With DFT (PBEsol), we obtain for Co4Cu5AgAl4 (space group P-1) (remark: doubtful: the cell and its end members may not have kept one structure) a ΔE_mix vs. C2/m Co2Ag3Al2 and C2/m Co2Cu3Al2 of 9.302 meV/atom.
Calculations on the Y4AgZn(110) surface (space group P4/mmm) (slab thickness = 5.0 Å) with WC (remark: doubtful: it includes the strain energy of another functional's geometry) yield a surface energy of 1.00 J m-2.